DFT results

crystal, system, method, remark, isotropic hyperfine parameter a for In-115 [MHz], ¹¹⁵In A-tensor principal value (smallest by absolute value) [MHz], ¹¹⁵In HFCC (intermediate-magnitude principal component) [MHz], strongest principal hyperfine coupling to the indium-115 nucleus [MHz]
amorphous InGaZnO4 of low density (4.75 g/cm³), "In atom (neighbours O at 2.12, 2.12, 2.16, 2.20 and 2.20 Å; nearest metal Zn at 2.98 Å; 5.64 Å from the defect) at an O vacancy holding one H (charge 0; as H on metal; the missing O was bonded to 2 Ga and 1 Zn; nearest metals Zn at 1.7 Å, Ga at 1.7 Å, Ga at 2.7 Å, Ga at 3.6 Å and In at 3.8 Å)", r2SCAN meta-GGA, not checked against measurements; a learned potential made the glass; it may ionize in a larger cell; this method's Ga and In couplings were 30 to 70% too small in two measured radicals; the isotropic part lacks core polarization; this form is never the stable one in HSE06, 439, 424, 425, 468